First-principles data

Within MACE-MPA-0 (machine-learned potential), Pd2Co3In2 [C2/m] is found to have a lowest Γ-point phonon frequency excluding acoustic modes (imaginary reported as negative) of 60.65 cm-1.

Ca3Cu2O4Cl2 [I4/mmm] (+1% biaxial strain in the (100) plane) was studied in GGA-PBEsol, where its DOS within ~0.4 eV of E_F equals 0.148 states/eV per atom, its E_strained − E_unstrained equals 0.919 meV atom⁻¹ and its average in-plane normal stress (+ tensile, − compressive) equals 1.262 GPa.

Within HSE12, ZnSbP [No. 156] is found to have an atomic volume of 20.1 Å3/atom.

VPd5As [P4/mmm] was studied in r²SCAN, where its atomic volume equals 15.5 Å3/atom.

Sc2TiO [No. 194] (lattice parameters set to Sc2ZrO values) was studied in OFR2, where its DOS within ~0.2 eV of E_F equals 0.952 states/eV per atom.

Within r²SCAN, PbTi3O7 [No. 11] (uniaxially strained by +1.5% along [010]) is found to have a calculated smallest direct gap of 2.711 eV.

PdIn3 [Pmmn] (on the lattice of PdSn3) was studied in GGA-PBEsol (remark: doubtful: the k-mesh, or the interpolation on it, may be too coarse), where its DOS within ~0.2 eV of E_F equals 0.410 states/eV per atom.

CaCu5-type lanthanum pentanickel [No. 191] was studied in PBEsol+DMFT, where its maximum PM-phase persistent d-shell moment equals 0.193 μ_B, its maximum instantaneous local moment of a d shell equals 1.032 μ_B and its effective mass enhancement equals 1.836.

Within HSE, Ge2SeTe [No. 31] ((010) biaxial strain, ε = +1.2%) is found to have a calculated band-gap energy of 1.10 eV.

Cd3Mg3S2Se4 [No. 156] was studied in SevenNet-0 (machine-learned potential), where its lowest Γ-point phonon frequency excluding acoustic modes (imaginary reported as negative) equals 24.55 cm-1.

CdSc2SnO6 [No. 146] (lattice parameters set to MgSc2SnO6 values) was studied in G0W0+BSE, where its BSE refractive index at 589 nm equals 2.159.

gamma-nitrogen (N) was studied in r²SCAN+D3(BJ), where its conduction-band effective mass equals 1.35 m_0.